DFT results

We ran r2SCAN+D3(BJ) on monoclinic TiPtSSe<sub>3</sub> in No. 6 and found that its mean atomic volume is 20.9 Å3/atom.